Simulation summary

DFT (r2SCAN) run on Cu on Ga's site with added H near the interface of amorphous SiO2 on amorphous InGaZnO4, 2.8 Å into the amorphous InGaZnO4 from interface 1 (remark: one site in one model; this method missed its lab check) finished: O-H bond length, charge state 0 = 0.988 Å, harmonic O-H stretch wavenumber, charge state 0 = 3260 cm⁻¹, anharmonic O–H stretch-mode frequency at charge state 0 = 2921 cm⁻¹, harmonic O-D bond-stretching wavenumber, charge state q = 0 = 2373 cm⁻¹, anharmonic O-deuterium stretching vibrational frequency in the 0 charge state = 2197 cm⁻¹